Al$_{6}$CuNi$_{5}$ in Immm by BEEF-vdW => mean atomic volume 14.5 Å³ per atom